{"formula": "bare Mo(110)", "case": "ordered monolayer of the carboxylic acid C13H10O2 (R-COOH → RCOO* + ½ H2, R = biphenyl-4-yl), 3.58 molecules per nm², 1 per cell", "xc": "rev-vdW-DF2", "remark": "a carboxylate has bent over, and binds through its carbon too", "mean number of bonds to the surface [per molecule]": 8}
{"formula": "clean Rh(111) single-crystal surface", "case": "ordered monolayer of the carboxylic acid C7HF5O2 (R-COOH → RCOO* + ½ H2, R = pentafluorophenyl), molecules packed at 2.68 per nm², 1 to a cell", "xc": "rev-vdW-DF2", "mean number of bonds to the surface [per molecule]": 2, "mean bond length from the molecule's O to the surface's Rh [Å]": 2.09}
{"formula": "bare Au(111)", "case": "ordered monolayer of the amine C6H7N (R-NH2 → RNH2*, R = phenyl), 3.92 molecules per nm², 2 per cell", "xc": "rev-vdW-DF2", "remark": "without the herringbone reconstruction; not every molecule is bonded to the surface", "mean number of bonds to the surface [per molecule]": 0.5, "bond length from the molecule's N to the surface's Au [Å]": 2.44}
{"formula": "clean Ag(111) single-crystal surface", "case": "ordered monolayer of the phosphonic acid C6H7O3P (R-PO(OH)2 → RPO3* + H2, R = phenyl), molecules packed at 3.47 per nm², 1 to a cell", "xc": "rev-vdW-DF2", "mean number of bonds to the surface [per molecule]": 6, "mean bond length from the molecule's O to the surface's Ag [Å]": 2.35}